Simulation summary

Formula & Space group & System & Functional & Remark & Result \\
\hline
bare Cu(111) & - & tricarbonyl(trimethylenemethane)ruthenium adsorbed on a full inhibitor layer of benzotriazole (bound by benzotriazole → C6H4N3* + ½ H2; 4.7 per nm²), less one molecule per cell,, 1.48 nm² cell, gas at 10 Pa & transition-state theory on r²SCAN+rVV10 & not checked against measurements; with estimated vibrations & log10 of the equilibrium fractional coverage by the intact molecule, ignoring reactions (250 °C) -8.9 \\
N-covered Mo(110) at a coverage of 1.2 N atoms/nm², starting from the clean surface & - & reaction 1/2 N2(g) → N(surface), in-plane supercell area: 0.84 nm2 & r²SCAN+rVV10 & this method missed its lab check & mean reaction energy (from zero up to this coverage) -1.88 eV \\
HfO$_{2}$:Al (Pca2₁, Al on 12.5% of cation sites, 3.12% of O sites vacant for charge balance), dopants filling adjacent (010) cation planes in turn & - & fully relaxed Hf$_{28}$Al$_{4}$O$_{62}$ supercell & r²SCAN & - & mean static permittivity (at fixed strain) 22.7; static permittivity along the long axis a (at fixed strain) 21.3; static permittivity along b (at fixed strain) 21.2; static permittivity along the polar axis c (at fixed strain) 25.4 \\
Ru(EtCp)2 adsorbed on hydroxylated monoclinic HfO2(-111), with 2.3 terminal OH and 2.3 bridging OH per nm² & - & molecular adsorption, coverage 0.76 nm⁻² & r²SCAN+rVV10 & - & shortest bond from adsorbate C to surface Hf 2.94 Å; largest change in Ru-C bond length on adsorption -0.022 Å \\
cubic diamond (carbon) & - & B$_\text{C}$–Al$_\text{C}$ pair, lowest-energy configuration for each charge state & r²SCAN & - & relaxation volume (charge 0) 11.0 Å³; slope of the formation energy with tensile biaxial strain in the (001) plane (charge 0) -551 meV/%; slope of the formation energy with tensile strain under uniaxial stress along [110] (charge 0, minimum over orientations) -333 meV/%; slope of the formation energy with tensile strain under uniaxial stress along [110] (charge 0, maximum over orientations) -211 meV/% \\
gas-phase reaction Y(dmae)3 → Y(dmae)2 + dmae & - & dmae: 2-dimethylaminoethoxo & PBE0-D3(BJ) & - & Y-O distance to the leaving ligand in the reactant 2.124 Å; Y-N distance to the leaving ligand in the reactant 2.683 Å; total Wiberg-Mayer bond order to the leaving ligand 0.90; Bader charge on the leaving ligand in the reactant -0.75 e; electronic dissociation energy to unrelaxed fragments 554 kJ/mol \\
non-crystalline In–Ga–Zn oxide with [In]:[Ga]:[Zn] = 10:1:1 & - & H atom (neighbours In at 1.97 Å (which has 4 O), In at 2.01 Å (5 O); nearest O at 2.77 and 2.91 Å) at an O vacancy holding one H (charge -1; as H on metal; the missing O was bonded to 3 In; nearest metals In at 2.1 Å, In at 2.2 Å, In at 2.4 Å, Ga at 2.9 Å and In at 3.5 Å) & r²SCAN & such values missed their lab check, which had only other elements; a learned potential made the glass; it may ionize in a larger cell; metals trap two of the electrons, and in HSE06 such forms are almost never as stable as charge +1; includes a lasting rearrangement of the glass & quadrupole coupling C_Q of ²H 0.041 MHz; field-gradient asymmetry η 0.38 \\
amorphous In-Ga-Zn oxide (In:Ga:Zn = 3:1:1) & - & In atom (neighbours O at 2.07, 2.07, 2.08, 2.24 and 2.37 Å; nearest metal Zn at 3.10 Å; 3.65 Å from the defect) at an O vacancy (charge +1; the missing O was bonded to 2 In and 1 Zn; nearest metals In at 1.5 Å, In at 2.5 Å, Zn at 2.7 Å, Ga at 3.2 Å and In at 3.5 Å) & r²SCAN & not checked against measurements; a learned potential made the glass; this method's Ga and In couplings were 30 to 70% too small in two measured radicals; the isotropic part lacks core polarization; this form is never the stable one in HSE06 & isotropic ¹¹⁵In hyperfine coupling 86.9 MHz; principal ¹¹⁵In hyperfine value (smallest in size) 84.5 MHz; principal ¹¹⁵In hyperfine value (middle in size) 84.8 MHz; principal ¹¹⁵In hyperfine value (largest in size) 91.4 MHz \\
ligand dissociation step on Al-terminated gamma-TiAl(110) (Al(CH$_{3}$CH(CH$_{3}$)O)(C$_{2}$H$_{5}$)* → Al(C$_{2}$H$_{5}$)* + CH$_{3}$CH(CH$_{3}$)O*) & - & - & harmonic transition-state theory on optB88-vdW//rev-vdW-DF2 & the same calculation in rev-vdW-DF2 missed its lab check on barriers & log10 of the forward rate constant in s⁻¹ (200 °C) 6.9; log10 of the forward rate constant in s⁻¹ (300 °C) 7.9; log10 of the forward rate constant in s⁻¹ (400 °C) 8.6; log10 of the backward rate constant in s⁻¹ (300 °C, per site at unit coverages) 9.2 \\
amorphous SiO2 with 4.1 OH per nm² & - & reaction O-[C3H9Si]* + InMe3 → O-InMe2* + [C3H9Si]Me (InMe3 = trimethylindium) at a full inhibitor layer of (dimethylamino)trimethylsilane (bound by SiMe3(NMe2) + H* → SiC3H9* + C2H7N; 2.8 per nm²), less one molecule per cell,, 1.45 nm² cell, gas at 10 Pa & transition-state theory on optB88-vdW//r²SCAN+rVV10 & not checked against measurements; one patch of a glass that a learned potential made; the slab has a lower form; with estimated vibrations & log10 of the rate constant of the reaction from the adsorbed state in s⁻¹ (250 °C) -8.6 \\
gaseous NbOCl3 & - & - & PBE0-D3(BJ) & - & dipole moment 1.05 D; HOMO energy -9.84 eV; calculated HOMO-LUMO gap 6.52 eV; zero-point energy 18.8 kJ/mol; standard entropy at 298 K 355 J/(mol K) \\
gaseous RuCl2(CO)3 & - & - & PBE0-D3(BJ) & - & shortest Ru-C distance (centre to ligand) 1.822 Å; longest Ru-C distance (centre to ligand) 1.912 Å; Ru-Cl distance (centre to ligand) 2.313 Å; intrinsic atomic orbital charge on the central Ru 0.72 e; Bader charge on the central Ru 1.07 e \\
HfO$_{2}$:Sc (12.5 cat%) in the monoclinic P21/c phase with compensating V_O on 3.12% of sites & - & ε$_{xx}$ = ε$_{yy}$ = -2% referred to the polar phase's (001) plane, this phase's own lowest-energy orientation, one SQS realization, Hf$_{28}$Sc$_{4}$O$_{62}$ & HSE06 on r²SCAN+rVV10 geometries & not checked against measurements & calculated band gap (counting any defect levels) 5.2 eV \\
otherwise H-covered 3C-SiC(001)-2×1 & - & band of the Si-H stretch of SiH bonded to two C and Si (one mode per cell) at the reacting site before the step C2H2(g) → C2H2* (at the two atoms of one dimer (bare Si and bare Si)), slab model with a cell area of 1.5 nm² & PBEsol & not checked against measurements & infrared intensity (per cell, field normal to the surface) 5.2 km/mol \\
NiSi2 & Fm-3m & free-standing 3.05 nm thick (110) film, 16 atomic layers & PBEsol on rescaled r²SCAN geometries & this method missed its lab check on elements' work functions & work function 4.65 eV \\
Ir-on-Ir(111) thermal ALD with the Ir(C$_{2}$H$_{4}$)$_{2}$(acac) half-cycle followed by the B$_{2}$H$_{6}$ half-cycle & - & doses: 10 Pa for 2 s then 100 Pa for 10 s, with 5 s purges, acac: acetylacetonate & a mean-field microkinetic model on rev-vdW-DF2 (worse than guessing on published processes) & this model missed its lab check; the model has no sink for the precursor's carbon, so any that stays limits growth; saturation is unsure, as dense layers rebuild the surface; no growth of Ir, with solid B favoured; that may be false, as this functional puts deposition too far uphill; not yet steady & net Ir growth per cycle (100 °C) 0.00 atoms/nm² \\
gas-phase dissociative ionization e⁻ + Mo(C4H6) → Mo + 1,3-C4H6⁺ + 2 e⁻ & - & ligand: butadiene & r²SCAN-D4//ωB97X-D3(BJ) & not checked against measurements; a ground state's spin is unsure & thermochemical threshold energy at 0 K 9.72 eV \\
MoOCl$_{2}$ + O⁺ + 2e⁻ channel in the electron ionization of gas-phase MoO$_{2}$Cl$_{2}$ & - & - & r²SCAN-D4//ωB97X-D3(BJ) & not checked against measurements & thermochemical threshold energy at 0 K 20.09 eV \\
clean GaN (10$\bar{1}$0) facet & - & reaction Ga(CH3)3(g) → Ga(CH3)2* + CH3* (dissociative adsorption; Ga(CH3)2 goes to the N atom and CH3 to the Ga atom) at two top atoms that surface each other across a trough (bare Ga and bare N), 1.32 nm² simulation cell & r²SCAN+rVV10 & not checked against measurements & adsorption energy before reaction (negative if bound) -1.67 eV; reaction energy (from the separated reactants to the product) -2.01 eV \\
association complex formed by RhF$_{6}$ and AlH(CH$_{3}$)$_{2}$ in the gas phase before they exchange ligands to yield RhHF$_{5}$ and Al(CH$_{3}$)$_{2}$F & - & S = 3/2 & r²SCAN-D4//ωB97X-D3(BJ) & not checked against measurements & enthalpy at 298 K relative to the separated reactants -305.9 kJ/mol \\
gaseous FeI(CO)2 & - & name: dicarbonyliodoiron & ωB97M-V//ωB97X-D3(BJ) & spin-contaminated & change in the anion's energy on relaxing from the neutral's geometry -0.46 eV \\
otherwise H-covered Si(001)-2×1 with rebonded SB steps & - & reaction SiH3CH3(g) → SiH2CH3* + H* (dissociative adsorption) at two neighbouring rebonded atoms at a step's foot (bare Ge and bare Ge), 4.73 nm² cell & transition-state theory on RPBE//r²SCAN+rVV10 & r2SCAN+rVV10 missed its lab check on barriers & log10 of the rate of crossing the barrier in s⁻¹ (from the gas at 1 Torr, per free site, 400 °C) 0.2; log10 of the rate of crossing the barrier in s⁻¹ (from the gas at 1 Torr, per free site, 600 °C) 0.7; log10 of the rate of crossing the barrier in s⁻¹ (from the gas at 1 Torr, per free site, 800 °C) 1.1; log10 of the rate of crossing the barrier in s⁻¹ (from the gas at 1 Torr, per free site, 1000 °C) 1.3 \\
a-SiCN:H with 39 at.% H (modeled as Si$_{36}$N$_{22}$C$_{28}$H$_{54}$) & - & reaction Si-H + CH3OH → Si-OCH3 + H2 of one molecule with one Si-H bond, at one 1.49 Å bond picked for a low product, with the attacked Si bonded to 1 H, 1 N and 2 C, and the leaving H to 1 Si, in the product & r²SCAN+rVV10 & the glass is a bond-switching model & distance from the attacked Si to the molecule's O 1.65 Å \\
vitreous Si$_{4}$O$_{5}$N$_{2}$ & - & one He atom, energetically preferred site in one glass model, centered 2.94 Å from the nearest atom of the unperturbed network, closest approach He–O at 2.94 Å, guest at rest & r²SCAN+rVV10 & a learned potential made the glass & Bader charge of He -0.01 e; largest displacement of an atom of the glass 0.01 Å; strain energy of the glass 0.00 eV \\